At the r2SCAN + harmonic transition-state theory level, an As dangling-bond centre with one As, one Ga and one In neighbour near the interface of Al2O3 and As-terminated In0.5Ga0.5As(001) (1.4 Å into the In0.5Ga0.5As from interface 2, the lower As-terminated (001) face of In0.5Ga0.5As against Al2O3, total charge 0, reaction: As-H → bare As + H on a nearby anion) (remark: one path at one site in one model; only H's modes are counted; no tunnelling; not checked against measurements) shows a forward-rate isotope ratio, H over D, at T = 125 °C of 2.2 and a forward-rate isotope ratio, H over D, at T = 400 °C of 1.7.
At the RPA@PBEsol//r2SCAN+rVV10 level, acetic acid adsorbed on hydroxylated α-Al2O3(0001), with 15.3 bridging OH per nm² (adsorbed as the whole molecule, 0.73 per square nanometre) (remark: not checked against measurements) shows an electronic adsorption energy ΔE_ads, exothermic negative of -0.80 eV.
At the RPBE level, interstitial O at the Σ5 (210)[001] symmetric tilt grain boundary in CsCl-type RuAl (one solute atom per 1.19 nm²) (remark: not checked against measurements) shows a Rice-Wang ΔW_sep per solute, no solute migration to a better surface site after cleavage (< 0 embrittling) of -1.56 eV.
At the ωB97M-V//ωB97X-D3(BJ) level, gaseous AlH2(C2H4) (name: (ethylene)dihydridoaluminium) (remark: not checked against measurements) shows an adiabatic ionisation energy of 6.75 eV.
At the HSE06 level, interstitial O in amorphous In-Ga-Zn oxide (In:Ga:Zn = 3:1:2) (at a site where it rests at charge 0 as a peroxide ion, with O bonded to Ga at 1.95 Å, Zn at 2.38 Å, and O bonded to Zn at 1.98 Å, In at 2.40 Å, In at 2.50 Å) (remark: a learned potential made the glass; not checked against measurements, and a related check on crystals missed; the RPA puts such levels lower in energy; one site in one model; includes a lasting rearrangement of the glass) shows a (0/-2) thermodynamic transition level below the conduction band edge of 0.64 eV.
According to detailed balance with unit sticking on r2SCAN+rVV10//rev-vdW-DF2, SiHCl3 adsorbed on Ir(111) (remark: the same calculation in rev-vdW-DF2 missed its lab check on binding energies; some starts fell apart, so it may be short-lived) has a log10(k_des/s⁻¹) at 200 °C of 9.7, a log10(k_des/s⁻¹) at 300 °C of 10.7 and a log10(k_des/s⁻¹) at 400 °C of 11.4.
According to HISS, a Ga vacancy near the interface of Al2O3 on GaN(0001) (d = 3.4 Å from interface 1 into GaN, (0001) Ga-face of GaN abutting Al2O3, NN: 4 N) (remark: one site in one model; not converged with the cell's size; the same calculation in HSE06 missed its lab check) has a U_eff (q = -2) of -0.22 eV.
According to LAK on r2SCAN geometries, an In atom (neighbours O at 2.07, 2.09, 2.17, 2.18 and 2.28 Å; nearest metal Ga at 3.01 Å; 4.96 Å from the defect) at an O vacancy (charge +1; the missing O was bonded to 2 Ga and 1 Zn; nearest metals Ga at 1.7 Å, Ga at 1.9 Å, Zn at 2.3 Å, Ga at 3.6 Å and In at 3.8 Å) in low-density amorphous structure of InGaZnO4 at 4.75 grams per cubic centimetre (remark: not checked against measurements; a learned potential made the glass; the isotropic part lacks core polarization; this form is never the stable one in HSE06) has an isotropic hyperfine parameter a for In-115 of 118 MHz, a smallest-magnitude principal value of the ¹¹⁵In hyperfine tensor of 116 MHz, a middle eigenvalue of the In-115 hyperfine matrix (ordered by magnitude) of 116 MHz and a principal value of A(¹¹⁵In) with the largest magnitude of 122 MHz.